Compound & Symmetry & Functional & Calculated band gap [eV] \\
\hline
LiRbNa2Se2 & P4mm & rSCAN & 2.20 \\